CdS₂Sn [Pm], in the unit cell of SnGeS₂; r²SCAN+rVV10 (remark: doubtful: two programs disagree under rVV10); average Cd-site bond length (3 nearest neighbors) 2.616 Å